DFT results

At the Boltzmann equation in PET-MAD, on a structure that the potential relaxed and DFT didn't level, GeTeS (I4_1/acd, tetragonal) (temperature: 300) shows a mean lattice thermal conductivity κ_L at 300 K (BTE, machine learning potential) of 0.45 W/(m·K), a largest principal value of the lattice thermal conductivity tensor at 300 K (machine learning interatomic potential, phonon BTE) of 0.49 W/(m·K), a MLIP-BTE phonon thermal conductivity at 300 K, minimised over all directions of 0.43 W/(m·K), a κ_L anisotropy (max/min) at 300 K from the phonon BTE with an ML potential of 1.15, an average lattice thermal conductivity without isotope scattering at 300 K from the Boltzmann transport equation with a machine-learned interatomic potential of 0.46 W/(m·K) and an average phonon broadening relative to mode frequency at 300 K from the BTE with a machine-learning force field of 2.03 %.
According to r²SCANh, Cs2HfGe3O9 (P2_12_12_1, orthorhombic) has a cell volume per atom of 18.8 Å3/atom.
At the r2SCAN level, a (100)-oriented CdZn3Te4 surface (P-43m, cubic) shows a specific surface energy of 0.39 J/m2.
At the r2SCAN level, HgGeF6 (P4_2/m, tetragonal) shows an optical dielectric constant calculated with r2SCAN of 2.73.
At the G0W0 with spin-orbit coupling level, Zn2SiS2 (R3m) shows a calculated energy gap of 2.30 eV.
At the r2SCAN level, BiSnTe (P-3m1, trigonal) shows a cell volume per atom of 32.9 Å3/atom.
According to r2SCAN, the (10-10) surface of W5B4C3 (P-6m2) has a specific surface energy of 3.68 J/m2.
According to HSE06, PbTh3O8 (P4/nbm) has a cell volume per atom of 14.3 Å3/atom.